RPBE//rev-vdW-DF2 gives bond scission in Ir(CH2CHCH2)3* to give Ir(CH2CHCH2)2* and CH2CHCH2* on Ir(111) with a pre-existing NH adlayer of density 5.6 nm⁻² (1.61 nm² cell) (remark: the layer has a lower arrangement that the search missed; the search may have missed a lower arrangement of the layer; any barrier to entering the layer is left out; no saddle, and the path may rise further) a top of the proposed energy profile, with the gas-phase reactant as the zero of energy of 1.70 eV. rev-vdW-DF2 gives the band of the symmetric Si-C stretch of CH3 bonded to Si (one mode per cell) at the reacting site after the step N-H* + SiMe3(NMe2) → N-SiMe3* + HNMe2 on aminated monoclinic HfO2(001), with 3.8 bridging NH2 and 3.8 bridging OH per nm² (1.1 nm² cell) (remark: the product may have lower forms) a mean length of the bonds involved in the stretch of 1.882 Å. CCSD(T)//ωB97X-D3(BJ) predicts that the insertion reaction SiBr4 + GeH2 → GeH2BrSiBr3 in the gas phase (remark: the same calculation in ωB97M-V missed its lab check on activation energies; its basis overbinds saddles with such heavy atoms, so the barrier is probably too low) has an activation enthalpy at 298 K relative to the separated reactants on the singlet surface of -1.3 kJ mol⁻¹. rev-vdW-DF2 gives inward diffusion of F at the Al-terminated RuAl(100) surface (the most weakly bound atom of an adsorbed layer of 5.6 F atoms/nm² (4 per cell), with the others left on the surface, from its most stable site up to 2.15 Å deep to that 2.15 to 4.3 Å deep) (remark: not checked against measurements; the shallow and deep sites lie at nearly one depth; metastable, as a structure with another adatom moved lies lower; the saddle leads to a state with another adatom moved; not the effective barrier, as the route passes a lower minimum that would trap the atom) a saddle-point energy relative to the initial site, ZPE not included of 0.01 eV.